Simulation summary

Within r²SCAN+U, KEuCu2F8 (I422) is found to have a closest Cu–F contact distance of 1.89 Å, a closest Eu–F contact distance of 2.33 Å and a closest K–F contact distance of 2.62 Å.

V₃PtN (#221) was studied in r2SCAN, where its closest V–N contact distance equals 1.97 Å and its closest V–Pt contact distance equals 2.79 Å.

Within r2SCAN, Sc4SiTe (C2/c) is found to have a closest Sc–Si contact distance of 2.78 Å and a closest Sc–Te contact distance of 2.98 Å.

Within r²SCAN+rVV10, SrZn₃Sb₃ (#148) is found to have a closest Zn–Sb contact distance of 2.68 Å and a closest Sr–Sb contact distance of 3.31 Å.

Within r²SCAN+rVV10, C6H5BrN2O2 (Pna21) is found to have a closest H–N contact distance of 1.01 Å, a closest C–H contact distance of 1.08 Å, a closest O–N contact distance of 1.23 Å, a closest C–N contact distance of 1.36 Å, a closest C–C contact distance of 1.37 Å and a closest C–Br contact distance of 1.89 Å.

Zr₆CN (#163) was studied in r2SCAN, where its closest Zr–N contact distance equals 2.27 Å and its closest Zr–C contact distance equals 2.30 Å.

NiPdPt₂ (#123) was studied in r2SCAN, where its closest Ni–Pt contact distance equals 2.60 Å and its closest Pd–Pd contact distance equals 2.74 Å.

TiNb₂P (#63) was studied in r2SCAN, where its closest Nb–P contact distance equals 2.53 Å and its closest Ti–P contact distance equals 2.63 Å.

Within r²SCAN+rVV10, BaHgSiSe₄ (#40) is found to have a closest Si–Se contact distance of 2.25 Å, a closest Hg–Se contact distance of 2.55 Å and a closest Ba–Se contact distance of 3.32 Å.

Within r²SCAN+rVV10, DyHBr₂ (#160) is found to have a closest Dy–H contact distance of 2.19 Å and a closest Dy–Br contact distance of 2.91 Å.

Mg₄Rh₃Ag (#139) was studied in r2SCAN, where its closest Mg–Rh contact distance equals 2.66 Å and its closest Mg–Ag contact distance equals 2.76 Å.

PtAgZn₂ (#123) was studied in r2SCAN, where its closest Pt–Zn contact distance equals 2.65 Å and its closest Ag–Zn contact distance equals 2.81 Å.

Ba₂PdNpS₆ (#12) was studied in r²SCAN+rVV10, where its closest Pd–S contact distance equals 2.40 Å, its closest Np–S contact distance equals 2.59 Å and its closest Ba–S contact distance equals 3.16 Å.

Within r²SCAN+U, Ca₂MnGeO₆ (#14) is found to have a closest Ge–O contact distance of 1.89 Å, a closest Mn–O contact distance of 1.91 Å and a closest Ca–O contact distance of 2.32 Å.

Within r2SCAN, Y3Ag4Al2 (C2/m) is found to have a closest Ag–Al contact distance of 2.61 Å and a closest Y–Ag contact distance of 3.09 Å.

MnFeV₄O₁₂ (#5) was studied in r²SCAN+U, where its closest V–O contact distance equals 1.65 Å, its closest Fe–O contact distance equals 2.06 Å and its closest Mn–O contact distance equals 2.08 Å.

SrSbAs (#8) was studied in r²SCAN+rVV10, where its closest Sb–As contact distance equals 2.71 Å and its closest Sr–As contact distance equals 3.23 Å.

Within r2SCAN, Hf2WZn (P4/mmm) is found to have a closest Hf–W contact distance of 2.85 Å and a closest Hf–Zn contact distance of 2.91 Å.

C₂H₄K₂N₂O₅ (#14) was studied in r²SCAN+rVV10, where its closest O–H contact distance equals 0.98 Å, its closest C–H contact distance equals 1.09 Å, its closest C–O contact distance equals 1.25 Å, its closest N–N contact distance equals 1.29 Å, its closest O–N contact distance equals 1.29 Å and its closest K–O contact distance equals 2.67 Å.

Within r2SCAN, Sr4MgZn3 (Pmm2) is found to have a closest Zn–Zn contact distance of 2.65 Å, a closest Mg–Zn contact distance of 2.79 Å, a closest Sr–Zn contact distance of 3.24 Å and a closest Sr–Mg contact distance of 3.48 Å.

Within r²SCAN+rVV10, C11H16N4O2S (P-1) is found to have a closest C–S contact distance of 1.73 Å.

Within r2SCAN, Th₂In (#140) is found to have a closest In–In contact distance of 3.01 Å and a closest Th–In contact distance of 3.33 Å.

Gd2PdSi3 (P6/mmm) was studied in r2SCAN, where its closest Si–Si contact distance equals 2.34 Å, its closest Pd–Si contact distance equals 2.37 Å, its closest Gd–Si contact distance equals 3.12 Å and its closest Gd–Pd contact distance equals 3.13 Å.

Within r²SCAN+rVV10, CsPa2S5 (Immm) is found to have a closest Pa–S contact distance of 2.65 Å and a closest Cs–S contact distance of 3.46 Å.